{"formula": "surface decomposition of CH3CC* to CH2CC* + H* on the Si termination of TaSi2(10-12)", "xc": "optB88-vdW//rev-vdW-DF2", "remark": "not checked against measurements", "ΔEr (each adsorbed species calculated separately) [eV]": 0.56}
{"formula": "bare W(110)", "case": "reaction Mo(cht)(CO)3 → C10H7MoO3* + H* (by C-H scission; Mo(cht)(CO)3 = tricarbonyl(cycloheptatriene)molybdenum) at a full inhibitor layer of bis(dimethylamino)dimethylsilane (bound by SiMe2(NMe2)2 → SiC4H12N* + C2H6N*; 1.3 per nm²), 1.48 nm² cell", "xc": "optB88-vdW//r2SCAN+rVV10", "remark": "not checked against measurements; the inhibitors move aside, over an unknown barrier", "reaction energy before product desorption, relative to the separated reactants [eV]": -0.52}
{"formula": "CF* → C* + F* on Cu(111)", "xc": "r2SCAN+rVV10//rev-vdW-DF2", "remark": "not checked against measurements", "ΔEr (each adsorbed species calculated separately) [eV]": 0.35}
{"formula": "the reaction CHCCHCCH* + O* → CHCCHCC* + OH* on Ru(0001)", "xc": "optB88-vdW//rev-vdW-DF2", "remark": "not checked against measurements", "ΔEr (each adsorbed species calculated separately) [eV]": 0.79}
{"formula": "clean TiN(100) surface", "case": "reaction SiMe3(OMe) → C4H11OSi* + H* (by C-H scission, on the surface's metal atoms; SiMe3(OMe) = methoxytrimethylsilane), lateral cell area: 1.16 nm²", "xc": "optB88-vdW//r2SCAN+rVV10", "remark": "not checked against measurements", "reaction energy before product desorption, relative to the separated reactants [eV]": -0.58}
{"formula": "amorphous SiO2 with 4.1 OH per nm²", "case": "reaction [C2H3O2]* + Ta(NMe2)5 → NMe2* + [C2H3O2]Ta(NMe2)4 (Ta(NMe2)5 = pentakis(dimethylamido)tantalum) at a full inhibitor layer of acetic acid (bound by AcOH + OH* → C2H3O2* + H2O; 3.4 per nm²), less one molecule per cell,, 1.45 nm² cell", "xc": "r2SCAN+rVV10", "remark": "not checked against measurements; one patch of a glass that a learned potential made; the slab has a lower form", "reaction energy before product desorption, relative to the separated reactants [eV]": -0.84}
{"formula": "the reaction Mo(acac)* → Mo* + acac* on Mo(321)", "case": "acac: acetylacetonate", "xc": "rev-vdW-DF2", "remark": "this method puts whole depositions too far uphill", "ΔEr (each adsorbed species calculated separately) [eV]": -0.03}
{"formula": "the reaction Sc(Me-amd)3* → Sc(Me-amd)2* + Me-amd* on Al/Sc-terminated Al3Sc(111)", "case": "Me-amd: N,N'-dimethylacetamidinate", "xc": "r2SCAN+rVV10//rev-vdW-DF2", "remark": "this method puts whole depositions too far uphill", "ΔEr (each adsorbed species calculated separately) [eV]": -0.36}